Calculated properties

zinc-blende CdTe [F-43m], Zn on Cd's site, neutral | HSE06 (partly with r2SCAN force constants) + T-matrix and Boltzmann transport (remark: the same calculation in r2SCAN missed its lab check; a lower structure may have been missed; this charge state may not be the stable one) | lattice thermal conductivity at 300 K (1e17 defects/cm³): 6.62 W/(m K) | lattice thermal conductivity at 300 K (1e18 defects/cm³): 6.62 W/(m K) | lattice thermal conductivity at 300 K (1e19 defects/cm³): 6.56 W/(m K) | lattice thermal conductivity at 300 K (1e20 defects/cm³): 6.11 W/(m K) | lattice thermal conductivity at 300 K (1e21 defects/cm³): 4.39 W/(m K)
rhombohedral ZnInGaO4 [#160], Sb_Ga, ordered model, q = 0, orientational average | PBEsol (partly with r2SCAN force constants) + T-matrix and Boltzmann transport (remark: the same calculation in r2SCAN missed its lab check; the real, disordered material conducts heat much less well) | lattice thermal conductivity at 300 K (1e17 defects/cm³): 23.2 W/(m K) | lattice thermal conductivity at 300 K (1e18 defects/cm³): 23.0 W/(m K) | lattice thermal conductivity at 300 K (1e19 defects/cm³): 21.3 W/(m K) | lattice thermal conductivity at 300 K (1e20 defects/cm³): 15.9 W/(m K) | lattice thermal conductivity at 300 K (1e21 defects/cm³): 8.16 W/(m K)
cubic BAs [F-43m], Cl on As's site, neutral, 2 unpaired electrons, 1e20 defects/cm³ | r2SCAN + T-matrix and Boltzmann transport (remark: this method missed its lab check; leaves out scattering by the defect's spin or reorientation) | lattice thermal conductivity at 300 K (with only the defect's mass change): 282 W/(m K) | lattice thermal conductivity at 300 K (with only the defect's force-constant change): 119 W/(m K)
zinc-blende InAs [F-43m], Si on In's site, charge +1, no free-carrier scattering, 1e20 defects/cm³ | r2SCAN + T-matrix and Boltzmann transport (remark: this method missed its lab check on dopants that give free carriers; the defect's scattering is probably a little low; the host's gap nearly or wholly closes in this functional) | lattice thermal conductivity at 300 K (with only the defect's force-constant change): 19.1 W/(m K)
alpha-Al2O3 [#167], Sn_Al, +1 charge state, excluding phonon scattering by free carriers, isotropic average | HSE06 (partly with r2SCAN force constants) + T-matrix and Boltzmann transport (remark: the same calculation in r2SCAN missed its lab check on dopants that give free carriers; the defect's scattering is probably a little low) | lattice thermal conductivity at 300 K (1e17 defects/cm³): 37.3 W/(m K) | lattice thermal conductivity at 300 K (1e18 defects/cm³): 37.1 W/(m K) | lattice thermal conductivity at 300 K (1e19 defects/cm³): 35.6 W/(m K) | lattice thermal conductivity at 300 K (1e20 defects/cm³): 28.1 W/(m K) | lattice thermal conductivity at 300 K (1e21 defects/cm³): 14.2 W/(m K)
4H-SiC, Na_Si, polytype 4H, cubic (k) Si site, charge state -3, N_def = 1E20 cm^-3, carrier scattering of phonons omitted | r2SCAN + T-matrix and Boltzmann transport (remark: this method missed its lab check on dopants that give free carriers; the defect's scattering is probably a little low) | lattice thermal conductivity at 300 K (perpendicular to c): 236 W/(m K) | lattice thermal conductivity at 300 K (along c): 201 W/(m K)
wurtzite BeO [P63mc], Hf on Be's site, charge +2, no free-carrier scattering, 1e20 defects/cm³, averaged over directions | HSE06 (partly with r2SCAN force constants) + T-matrix and Boltzmann transport (remark: the same calculation in r2SCAN missed its lab check on dopants that give free carriers; the defect's scattering is probably a little low; rough, as a distortion around the defect is nearly unstable) | lattice thermal conductivity at 300 K (free paths limited by boundaries to 20 nm): 42.1 W/(m K) | lattice thermal conductivity at 300 K (free paths limited by boundaries to 100 nm): 83.1 W/(m K) | lattice thermal conductivity at 300 K (free paths limited by boundaries to 1000 nm): 112 W/(m K)
diamond cubic Si [#227], Y_Si, +1 charge state, Y displaced from the lattice site on relaxation, without phonon–carrier scattering | HSE06 (partly with r2SCAN force constants) + T-matrix and Boltzmann transport (remark: the same calculation in r2SCAN missed its lab check on dopants that give free carriers; rough, as its electronic state depends on the k-points) | lattice thermal conductivity at 300 K (1e17 defects/cm³): 172 W/(m K) | lattice thermal conductivity at 300 K (1e18 defects/cm³): 163 W/(m K) | lattice thermal conductivity at 300 K (1e19 defects/cm³): 122 W/(m K) | lattice thermal conductivity at 300 K (1e20 defects/cm³): 56.3 W/(m K)
zinc-blende GaAs [F-43m], Sn on As's site, charge -1, no free-carrier scattering | HSE06 (partly with r2SCAN force constants) + T-matrix and Boltzmann transport (remark: the same calculation in r2SCAN missed its lab check on dopants that give free carriers; the defect's scattering is probably a little low) | lattice thermal conductivity at 300 K (1e17 defects/cm³): 46.2 W/(m K) | lattice thermal conductivity at 300 K (1e18 defects/cm³): 45.9 W/(m K) | lattice thermal conductivity at 300 K (1e19 defects/cm³): 43.8 W/(m K) | lattice thermal conductivity at 300 K (1e20 defects/cm³): 33.6 W/(m K) | lattice thermal conductivity at 300 K (1e21 defects/cm³): 17.9 W/(m K)
rocksalt MgO, Ag_Mg, defects of charge -1 at 1 × 10²⁰ cm⁻³, no scattering by free electrons or holes | HSE06 (partly with r2SCAN force constants) + T-matrix and Boltzmann transport (remark: the same calculation in r2SCAN missed its lab check on dopants that give free carriers; the defect's scattering is probably a little low) | lattice thermal conductivity at 300 K (free paths limited by boundaries to 20 nm): 16.8 W/(m K) | lattice thermal conductivity at 300 K (free paths limited by boundaries to 100 nm): 25.8 W/(m K) | lattice thermal conductivity at 300 K (free paths limited by boundaries to 1000 nm): 33.2 W/(m K)
B3 AlAs, F_As, q = +2, F relaxed off-site, no electron–phonon scattering, defect density 1e20 cm⁻³ | PBEsol (partly with r2SCAN force constants) + T-matrix and Boltzmann transport (remark: the same calculation in r2SCAN missed its lab check on dopants that give free carriers) | lattice thermal conductivity at 300 K (with only the defect's mass change): 48.7 W/(m K)
zincblende GaP, C_Ga, -1 charge state, C displaced from the lattice site on relaxation, without phonon–carrier scattering | r2SCAN + T-matrix and Boltzmann transport (remark: this method missed its lab check on dopants that give free carriers; the defect's scattering is probably a little low) | lattice thermal conductivity at 300 K (1e17 defects/cm³): 104 W/(m K) | lattice thermal conductivity at 300 K (1e18 defects/cm³): 101 W/(m K) | lattice thermal conductivity at 300 K (1e19 defects/cm³): 82.3 W/(m K) | lattice thermal conductivity at 300 K (1e20 defects/cm³): 41.0 W/(m K) | lattice thermal conductivity at 300 K (1e21 defects/cm³): 16.1 W/(m K)
β-Si3N4 [P63/m], interstitial H, charge -1, no free-carrier scattering, 1e20 defects/cm³, averaged over directions | r2SCAN + T-matrix and Boltzmann transport (remark: this method missed its lab check on dopants that give free carriers; the defect's scattering is probably a little low; this method makes the pure crystal's conductivity far too high) | lattice thermal conductivity at 300 K (with only the defect's force-constant change, as if it had no mass): 142 W/(m K)
diamond-cubic Ge, Ru_Ge, charge-neutral | PBEsol (partly with r2SCAN force constants) + T-matrix and Boltzmann transport (remark: the same calculation in r2SCAN missed its lab check; from a small supercell, whose images affect the defect strongly; the host's gap nearly or wholly closes in this functional; sensitive to a small gap between the defect's levels) | lattice thermal conductivity at 300 K (1e17 defects/cm³): 49.9 W/(m K) | lattice thermal conductivity at 300 K (1e18 defects/cm³): 49.7 W/(m K) | lattice thermal conductivity at 300 K (1e19 defects/cm³): 47.7 W/(m K) | lattice thermal conductivity at 300 K (1e20 defects/cm³): 38.1 W/(m K) | lattice thermal conductivity at 300 K (1e21 defects/cm³): 21.2 W/(m K)
zincblende GeSi, Zr_Si, ordered cell, q = 0, Zr relaxed off-site | PBEsol (partly with r2SCAN force constants) + T-matrix and Boltzmann transport (remark: the same calculation in r2SCAN missed its lab check; from a small supercell, whose images affect the defect strongly; the real, disordered material conducts heat much less well) | lattice thermal conductivity at 300 K (1e17 defects/cm³): 108 W/(m K) | lattice thermal conductivity at 300 K (1e18 defects/cm³): 101 W/(m K) | lattice thermal conductivity at 300 K (1e19 defects/cm³): 72.5 W/(m K) | lattice thermal conductivity at 300 K (1e20 defects/cm³): 32.8 W/(m K) | lattice thermal conductivity at 300 K (1e21 defects/cm³): 11.5 W/(m K)
wurtzite GaN [#186], H_N, neutral, off-site H, vacancy–interstitial-like, directionally averaged | PBEsol (partly with r2SCAN force constants) + T-matrix and Boltzmann transport (remark: the same calculation in r2SCAN missed its lab check; rough, as it's largely extrapolated to long waves; from a small supercell, whose images affect the defect strongly) | lattice thermal conductivity at 300 K (1e21 defects/cm³): 23.8 W/(m K)
wurtzite ZnO [#186], P_O, -1 charge state, excluding phonon scattering by free carriers, isotropic average | HSE06 (partly with r2SCAN force constants) + T-matrix and Boltzmann transport (remark: the same calculation in r2SCAN missed its lab check on dopants that give free carriers; the defect's scattering is probably a little low; the change in the bonds probably reaches beyond the atoms calculated) | lattice thermal conductivity at 300 K (1e17 defects/cm³): 54.1 W/(m K) | lattice thermal conductivity at 300 K (1e18 defects/cm³): 53.8 W/(m K) | lattice thermal conductivity at 300 K (1e19 defects/cm³): 50.9 W/(m K) | lattice thermal conductivity at 300 K (1e20 defects/cm³): 37.5 W/(m K) | lattice thermal conductivity at 300 K (1e21 defects/cm³): 17.8 W/(m K)
c-BN, C_N, charge state -1, free-carrier scattering neglected | PBEsol (partly with r2SCAN force constants) + T-matrix and Boltzmann transport (remark: the same calculation in r2SCAN missed its lab check on dopants that give free carriers; the defect's scattering is probably a little low) | lattice thermal conductivity at 300 K (1e17 defects/cm³): 869 W/(m K) | lattice thermal conductivity at 300 K (1e18 defects/cm³): 869 W/(m K) | lattice thermal conductivity at 300 K (1e19 defects/cm³): 867 W/(m K) | lattice thermal conductivity at 300 K (1e20 defects/cm³): 852 W/(m K) | lattice thermal conductivity at 300 K (1e21 defects/cm³): 746 W/(m K)
zincblende BP [#216], Si_i, defects of charge +2 at 1 × 10²⁰ cm⁻³, no scattering by free electrons or holes | PBEsol (partly with r2SCAN force constants) + T-matrix and Boltzmann transport (remark: the same calculation in r2SCAN missed its lab check on dopants that give free carriers; from a small supercell, whose images affect the defect strongly; the force constants are rough) | lattice thermal conductivity at 300 K (with only the defect's force-constant change, as if it had no mass): 231 W/(m K)
monoclinic HfO2 [P21/c], Ca on Hf's site, charge -2, no free-carrier scattering, 1e20 defects/cm³, averaged over directions | HSE06 (partly with r2SCAN force constants) + T-matrix and Boltzmann transport (remark: the same calculation in r2SCAN missed its lab check on dopants that give free carriers; the defect's scattering is probably a little low; the host's anharmonic force constants fit less well than usual) | lattice thermal conductivity at 300 K (free paths limited by boundaries to 20 nm): 4.84 W/(m K) | lattice thermal conductivity at 300 K (free paths limited by boundaries to 100 nm): 7.40 W/(m K) | lattice thermal conductivity at 300 K (free paths limited by boundaries to 1000 nm): 10.3 W/(m K)
bixbyite In2O3 [#206], W_In, In(C2) site, q = +3, without phonon-carrier scattering, n_def = 1e20 cm⁻³ | HSE06 (partly with r2SCAN force constants) + T-matrix and Boltzmann transport (remark: the same calculation in r2SCAN missed its lab check on dopants that give free carriers; the defect's scattering is probably a little low) | lattice thermal conductivity at 300 K (free paths limited by boundaries to 20 nm): 3.13 W/(m K) | lattice thermal conductivity at 300 K (free paths limited by boundaries to 100 nm): 4.83 W/(m K) | lattice thermal conductivity at 300 K (free paths limited by boundaries to 1000 nm): 7.91 W/(m K)
zincblende GaSb, Al_Ga, neutral defects at 1e20 cm⁻³ | PBEsol (partly with r2SCAN force constants) + T-matrix and Boltzmann transport (remark: the same calculation in r2SCAN missed its lab check; the host's gap nearly or wholly closes in this functional) | lattice thermal conductivity at 300 K (with only the defect's mass change): 27.3 W/(m K) | lattice thermal conductivity at 300 K (with only the defect's force-constant change): 29.4 W/(m K)
ZB InP, Ge_In, charge state +1, free-carrier scattering neglected | PBEsol (partly with r2SCAN force constants) + T-matrix and Boltzmann transport (remark: the same calculation in r2SCAN missed its lab check on dopants that give free carriers; the defect's scattering is probably a little low) | lattice thermal conductivity at 300 K (1e17 defects/cm³): 51.1 W/(m K) | lattice thermal conductivity at 300 K (1e18 defects/cm³): 50.6 W/(m K) | lattice thermal conductivity at 300 K (1e19 defects/cm³): 46.5 W/(m K) | lattice thermal conductivity at 300 K (1e20 defects/cm³): 30.7 W/(m K) | lattice thermal conductivity at 300 K (1e21 defects/cm³): 14.5 W/(m K)
wurtzite AlN [#186], W_Al, defects with charge +1 and 2 unpaired electrons, no phonon scattering by free carriers, mean over crystal directions | PBEsol (partly with r2SCAN force constants) + T-matrix and Boltzmann transport (remark: the same calculation in r2SCAN missed its lab check on dopants that give free carriers; the defect's scattering is probably a little low; leaves out scattering by the defect's spin or reorientation) | lattice thermal conductivity at 300 K (1e17 defects/cm³): 309 W/(m K) | lattice thermal conductivity at 300 K (1e18 defects/cm³): 289 W/(m K) | lattice thermal conductivity at 300 K (1e19 defects/cm³): 218 W/(m K) | lattice thermal conductivity at 300 K (1e20 defects/cm³): 97.1 W/(m K) | lattice thermal conductivity at 300 K (1e21 defects/cm³): 24.3 W/(m K)
wurtzite InN [#186], Sn_In, +1 charge state, excluding phonon scattering by free carriers, isotropic average | HSE06 (partly with r2SCAN force constants) + T-matrix and Boltzmann transport (remark: the same calculation in r2SCAN missed its lab check on dopants that give free carriers; the defect's scattering is probably a little low) | lattice thermal conductivity at 300 K (1e17 defects/cm³): 132 W/(m K) | lattice thermal conductivity at 300 K (1e18 defects/cm³): 132 W/(m K) | lattice thermal conductivity at 300 K (1e19 defects/cm³): 129 W/(m K) | lattice thermal conductivity at 300 K (1e20 defects/cm³): 108 W/(m K) | lattice thermal conductivity at 300 K (1e21 defects/cm³): 61.1 W/(m K)